Calculations on CaMgAsI in Pmm2 with DFT-PBEsol yield a unit cell dimension a of 4.498 Å, a b-axis length of 4.709 Å, a unit-cell edge length c of 6.751 Å, a mass density of 3.091 g/cm^3, an average distance from each atom to its closest neighbor of 2.719 Å and a d_min(Ca–first shell) of 2.783 Å.
With PET-OMat-S (machine-learned potential), we obtain for GeIrRuSi in #4 a B0 of 146 GPa.
Calculations on CoFe3Ni in #42 with PET-OMat-S (machine-learned potential) yield a ΔHf of -0.01 eV atom⁻¹.
With DFT (r2SCAN), we obtain for AgNaO6Rb2Ti2 in #5 ([001], [010] shear strain component = +4.5%) an average distance from each atom to its closest neighbor of 2.086 Å, a d_min(O–first shell) of 1.759 Å and a longest O–neighbour distance in the first coordination sphere of 1.998 Å.
With PBE+D3(BJ), we obtain for Hf3SSe5 in #156 (under an applied pressure of 1 GPa) a unit cell dimension a of 3.676 Å, a unit-cell edge length c of 17.78 Å, a mass density of 7.677 g/cm^3, an average distance from each atom to its closest neighbor of 2.630 Å, a d_min(Se–first shell) of 2.654 Å and a longest Se–neighbour distance in the first coordination sphere of 2.669 Å.
With DFT-PBEsol, we obtain for AlBSb2 in #156 (remark: without LO-TO splitting) a highest-frequency Γ mode without LO–TO splitting of 541 1/cm.
Calculations on NbV3O8 in Cmmm with MACE-MPA-0 (machine-learned potential) yield a V/N of 11.0 Å3/atom.
With DFT-PBEsol, we obtain for AlCu2O4Sc in #12 (biaxially strained by +1% in the (001) plane) an electron effective mass m* of 0.64 m_0.
Calculations on Co6Ge6Y in #191 (lattice fixed to that of ScCo6Ge6) with DFT-PBEsol yield a DOS near EF (about ±0.4 eV) of 0.679 states/eV per atom.
With hybrid DFT (HSE06), we obtain for ClCuGaP in #160 (under uniaxial strain of +4.5% in the [0001] direction) a computed band gap of 2.34 eV.
With AM05, we obtain for breithauptite (NiSb) a lowest zone-centre optic mode frequency (negative when imaginary) of 137.6 1/cm.
With DFT-PBE, we obtain for Y2Mn2O7 in Fd-3m (no spin) a computed band gap of 0.00 eV.
With DFT-PBE, we obtain for HgSb2Si in #160 (under an applied pressure of 3 GPa) a unit cell dimension a of 4.411 Å, a unit-cell edge length c of 21.57 Å, a mass density of 6.471 g/cm^3, an average distance from each atom to its closest neighbor of 2.625 Å, a d_min(Sb–first shell) of 2.539 Å and a longest Sb–neighbour distance in the first coordination sphere of 2.794 Å.
Calculations on Cs2AgYCl6 in Fm-3m (on the lattice of Cs2NaYCl6) with HSE06@PBE yield a computed band gap of 5.43 eV.
Calculations on rocksalt GeSe in #225 with rev-vdW-DF2 yield a modulus of rigidity (Hill average) of 44.27 GPa, a polycrystalline Young's modulus (Hill) of 106.4 GPa, a C11 of 167.9 GPa, a C12 of 5.31 GPa, a C44 of 28.75 GPa and a VRH Poisson's ratio of 0.202.
Calculations on Al5Ru in #38 with MACE-MPA-0 (machine-learned potential) yield a B0 of 112 GPa.
With DFT-PBE, we obtain for a two-dimensional structure of ReSe4Zr (lattice fixed to that of MoReSe4) a vacuum work function of 5.20 eV.
With PBE0, we obtain for K2MgCrF6 in I4/mmm a computed band gap of 5.20 eV.
With DFT (LDA), we obtain for PtSe4Ti in #164 (biaxially strained by -1% in the (0001) plane) a DOS near EF (about ±0.2 eV) of 0.286 states/eV per atom.
With PBE0@PBE, we obtain for F10HfSn3 in #47 (under an applied pressure of 12 GPa) a computed band gap of 3.84 eV.
With DFT (LDA), we obtain for As2Ge2Te5 in #164 (biaxially strained by -3% in the (0001) plane) a V/N of 24.9 Å3/atom.
With DFT-PBE, we obtain for rhombohedral Sb in R-3m (+0.75% uniaxial strain along [0001]) a lowest zone-centre optic mode frequency (negative when imaginary) of 106.7 1/cm.
With PBE+D4, we obtain for In2GaP3 in P3m1 a V/N of 23.9 Å3/atom.
Calculations on MgZn4O5 in Imm2 with DFT-PBE yield a ΔHf of -1.82 eV atom⁻¹.
In experiments on ZnSiO3 (phase not stated), the formation enthalpy is -1260 kJ/mol, or -2.612 eV/atom (298 K). With RPBE, we obtain for ilmenite-type ZnSiO3 in R-3 (remark: doubtful: it includes the strain energy of another functional's geometry) a ΔHf of -1.93 eV atom⁻¹.
Calculations on KTlCl2 in P-3m1 with SevenNet-l3i5 (machine-learned potential) yield a ΔHf of -1.52 eV atom⁻¹.
Calculations on Cl6MoRb2 in #225 with DFT (LDA) yield a net spin moment of 0.22 μB per atom.
With DFT (r2SCAN), we obtain for klockmannite CuSe (initially P63/mmc) a DOS near EF (about ±0.4 eV) of 0.329 states/eV per atom.
With DFT-PBEsol, we obtain for Ag2TaNbO6 in R3 (+1% biaxial strain in the (0001) plane) a lattice strain Δd/d0 of the (0001) planes of -1.102 %.
With DFT-PBEsol, we obtain for ordered Hf0.5Zr0.5N in #166 a DOS near EF (about ±0.4 eV) of 0.313 states/eV per atom and a total-energy difference E − E(ordered P-3m1) of -6.560 meV/atom.
With DFT-PBE, we obtain for Al3AsP2 in #119 a V/N of 21.8 Å3/atom.
Calculations on Mg3PbS4 in #160 with hybrid DFT (HSE06) yield a computed band gap of 2.25 eV.